Computed values

According to vdW-DF-C09, the (001) facet of MgCu₄P₂ in #136 (9.3-Å-thick slab) (remark: doubtful: it includes the strain energy of another functional's geometry) has a surface energy of 1.38 J/m².
According to DFT-PBEsol, the (101) facet of RhPt₅Pd₄ in #123 (10.9-Å-thick slab) has a surface energy of 2.19 J/m².
According to DFT-r2SCAN, the (001) surface of KInGe2O6 in C2/c (10.9 Å film) has a surface energy of 1.08 J/m².
According to PET-OMat-S (machine-learned potential), the (110) facet of Fe₃Co₂Ni in #99 (6.9-Å-thick slab) has a surface energy of 2.45 J/m².
At the r2SCAN+SOC level, the (11-20) facet of RbY₂TlS₄ in #187 (8.0-Å-thick slab) (remark: doubtful: it includes the strain energy of another functional's geometry) shows a surface energy of 0.64 J/m².
At the DFT-PBEsol level, the (001) facet of La₂NiAgZn in #11 (20.7-Å-thick slab) shows a surface energy of 0.81 J/m².
According to BEEF-vdW, the (11-20) facet of LuAuSi in #187 (4.3-Å-thick slab) (remark: doubtful: it includes the strain energy of another functional's geometry) has a surface energy of 1.30 J/m².
According to DFT-HSE06, the (11-20) facet of SrAl₂H₂ in #164 (11.3-Å-thick slab) (remark: doubtful: it includes the strain energy of another functional's geometry) has a surface energy of 1.20 J/m².
According to r2SCAN+rVV10, the (110) facet of NbFeIrAl in #216 (6.4-Å-thick slab) (remark: doubtful: it includes the strain energy of another functional's geometry) has a surface energy of 2.43 J/m².
At the DFT-PBEsol level, the (10-11) facet of Mg₄YCu₂ in #166 (8.1-Å-thick slab) shows a surface energy of 0.99 J/m².
According to SCAN+rVV10, the (101) facet of Sc₂HfRu₃ in #123 (12.1-Å-thick slab) (remark: doubtful: it includes the strain energy of another functional's geometry) has a surface energy of 2.76 J/m².
At the DFT-HSE06 level, the (001) facet of ZrBi in #198 (8.6-Å-thick slab) (remark: doubtful: it includes the strain energy of another functional's geometry) shows a surface energy of 0.99 J/m².
According to DFT-HSE06, the (001) surface of ZnAs2 in P43212 (9.7 Å film) has a surface energy of 0.38 J/m².
According to PET-MAD-S 1.6 (machine-learned potential), the (110) facet of TiV₂Mo in #225 (4.3-Å-thick slab) has a surface energy of 2.53 J/m².
According to DFT-HSE06, the (110) facet of ordered MgIn₀.₈Al₀.₂ in #123 (8.9-Å-thick slab) (remark: doubtful: it includes the strain energy of another functional's geometry) has a surface energy of 0.65 J/m².
According to MEAM (force field), the (110) surface of TiNi2Al in Fm-3m (4.1 Å film) has a surface energy of 1.93 J/m².